compound, symmetry, case, theory, calculated bandgap energy [eV], lab value
zinc-blende Si0.5Ge0.5, -, "(110) surface, H-capped slab of thickness 4.0 Å", GGA-PBE, 2.2, "Si0.5Ge0.5 (alloy, amorphous): optical gap 1.45 eV (film, hydrogenated a-Si,Ge:H, about 50 at.% Ge, glow discharge, Tauc plot)"
orthorhombic RuC2, Pmmn, "(100) surface, thickness t = 5.1 Å", r2SCAN+rVV10, 0.0, -